DFT results

Mg<sub>3</sub>Cd<sub>3</sub>Se<sub>2</sub>Te<sub>4</sub> (P3m1, #156), In-on-Cd substitution (site 1 of 3), 1 of 9 replaced
functional: r2SCAN
remark: doubtful: the moment doesn't fit the electron count, so bands are partly filled on this k-mesh
net spin moment of the cell: 0.778 μB
largest spin moment on one atom: 0.183 μB

Co4B6O13 (I-43m), Bi substituting for Co, 1 in 8
functional: PBEsol+U
remark: not the ground state
net spin moment of the cell: 20 μB
largest spin moment on one atom: 2.774 μB

Rb<sub>4</sub>Cl<sub>3</sub>Br (I4/mmm, #139), Te-on-Cl substitution (site 1 of 2), 1 of 15 replaced
functional: PBEsol
net spin moment of the cell: 1 μB
largest spin moment on one atom: 0.708 μB

chalcopyrite CuAlS2 (I-42d), Bi substituting for S, 1 in 16
functional: PBEsol
remark: doubtful
net spin moment of the cell: 0.105 μB
largest spin moment on one atom: 0.021 μB

MgCd<sub>2</sub>S<sub>2</sub>Se (Imm2, #44), Sb-on-Se substitution, 1 of 5 replaced
functional: r2SCAN
net spin moment of the cell: 1 μB
largest spin moment on one atom: 0.312 μB

SiC (P3m1, #156), Na-on-Si substitution (site 3 of 5), 1 of 35 replaced
functional: PBEsol
net spin moment of the cell: 3 μB
largest spin moment on one atom: 0.344 μB

Cs<sub>3</sub>KS<sub>2</sub> (P-4m2, #115), neutral Cs vacancy (site 1 of 3), periodic cell with 24 atoms
functional: TASK
net spin moment of the cell: 1 μB
largest spin moment on one atom: 0.081 μB

Na<sub>2</sub>BeGeSe<sub>4</sub> (I-4, #82), neutral Se on the Na site (site 2 of 2), periodic cell with 32 atoms
functional: RS-DDH
remark: doubtful
net spin moment of the cell: 1 μB
largest spin moment on one atom: 0.381 μB

alpha-SrSiO<sub>3</sub> (C2/c, #15), Ge-on-O substitution (site 4 of 5), 1 of 18 replaced
functional: r2SCAN
net spin moment of the cell: 2 μB
largest spin moment on one atom: 0.531 μB

Cu2InBS4 (I-4), As substituting for S, 1 in 20
functional: r2SCAN+rVV10
net spin moment of the cell: 1 μB
largest spin moment on one atom: 0.150 μB

Ge<sub>2</sub>MnSe<sub>4</sub> (R-3m, #166), Fe-on-Mn substitution, 1 of 4 replaced
functional: HISS
net spin moment of the cell: 15.65 μB
largest spin moment on one atom: 4.345 μB

Y6RuO12 (R-3), neutral O vacancy (next to 1 Ru), 38-atom cell
functional: HSE06
net spin moment of the cell: 6 μB
largest spin moment on one atom: 1.940 μB

cesium iridium sulfide (CsIrS₂) (P6₃/mmc), point defect As_S, 1-in-16 replacement
functional: PBEsol
remark: doubtful: the moment doesn't fit the electron count, so bands are partly filled on this k-mesh
net spin moment of the cell: 0.778 μB
largest spin moment on one atom: 0.108 μB

Rb<sub>2</sub>Sn<sub>2</sub>O<sub>3</sub> (R-3m, #166), neutral Sn vacancy, periodic cell with 28 atoms
functional: LDA
remark: doubtful
net spin moment of the cell: 0.135 μB
largest spin moment on one atom: 0.013 μB

RaHfO<sub>3</sub> (Pm-3m, #221), neutral O self-interstitial, periodic cell with 35 atoms
functional: rMS-RPBEl
net spin moment of the cell: 2 μB
largest spin moment on one atom: 1.074 μB

c-Zr<sub>3</sub>N<sub>4</sub>, Ni-on-Zr substitution, 1 of 12 replaced
functional: PBEsol+U
remark: doubtful
net spin moment of the cell: 0.000 μB

M-type GdTaO4 (C2/c), Rh substituting for Ta, 1 in 4
functional: r2SCAN
net spin moment of the cell: 30 μB
largest spin moment on one atom: 6.763 μB

CuSiO<sub>3</sub> (Pmma, #51), Mo-on-Cu substitution, 1 of 6 replaced
functional: r2SCAN+rVV10
remark: not the ground state
net spin moment of the cell: 7 μB

ScMnF<sub>5</sub> (C2/c, #15), neutral F vacancy (site 1 of 3), periodic cell with 28 atoms
functional: r2SCAN+rVV10
net spin moment of the cell: 19 μB
largest spin moment on one atom: 4.336 μB

MnN (I4/mmm), P substituting for N, 1 in 16
functional: HSE06
remark: doubtful
net spin moment of the cell: 0.549 μB

Sc<sub>2</sub>Al<sub>3</sub>N<sub>5</sub> (Imm2, #44), C-on-N substitution (next to 4 Al), 1 of 25 replaced
functional: PBEsol
net spin moment of the cell: 1 μB
largest spin moment on one atom: 0.394 μB

PdSe<sub>2</sub>O<sub>5</sub> (C2/c, #15), In-on-Se substitution, 1 of 8 replaced
functional: rVV10
net spin moment of the cell: 1 μB
largest spin moment on one atom: 0.300 μB

monoclinic LaTaO4 (P21/c), C substituting for O (site 4 of 4), 1 in 16
functional: r2SCAN
net spin moment of the cell: 2 μB
largest spin moment on one atom: 1.107 μB

bandylite (H<sub>4</sub>CuBO<sub>4</sub>Cl), neutral B vacancy, periodic cell with 44 atoms
functional: r2SCAN
net spin moment of the cell: 3 μB
largest spin moment on one atom: 0.766 μB

BaTa<sub>2</sub>O<sub>6</sub> (P-31m, #162), Ru-on-Ta substitution, 25% Ru substitution
functional: LAK
net spin moment of the cell: 3 μB
largest spin moment on one atom: 2.227 μB

InAlO<sub>2</sub> (R-3m, #166), neutral In vacancy, periodic cell with 28 atoms
functional: HSE12s
remark: doubtful
net spin moment of the cell: 0.250 μB
largest spin moment on one atom: 0.021 μB

K4Re2OCl10 (Fmmm), Al substituting for Re, 1 in 4
functional: PBEsol
remark: not the ground state
net spin moment of the cell: 2 μB

zinc-blende ZnSe (F-43m, #216), Ni-on-Zn substitution, 12.5% Ni substitution
functional: PBEsol+SOC
remark: doubtful: the moment doesn't fit the electron count, so bands are partly filled on this k-mesh
net spin moment of the cell: 1.857 μB
largest spin moment on one atom: 1.096 μB
largest orbital moment on one atom, in size: 0.139 μB

chalcopyrite AgAlSe<sub>2</sub>, Pd-on-Ag substitution, 1 of 10 replaced
functional: TASK
net spin moment of the cell: 0.991 μB
largest spin moment on one atom: 0.628 μB

HgB<sub>2</sub>SnO<sub>6</sub> (R-3, #148), neutral B vacancy, periodic cell with 40 atoms
functional: LDA
net spin moment of the cell: 3 μB
largest spin moment on one atom: 0.798 μB

Ga<sub>6</sub>AlP<sub>3</sub>As<sub>4</sub> (Cm, #8), Ti-on-Ga substitution (site 3 of 6), 1 of 18 replaced
functional: HISS
net spin moment of the cell: 1 μB
largest spin moment on one atom: 0.883 μB

MgVO<sub>3</sub> (Cmcm, #63), Se-on-Mg substitution, 1 of 8 replaced
functional: r2SCAN
net spin moment of the cell: 6 μB
largest spin moment on one atom: 0.782 μB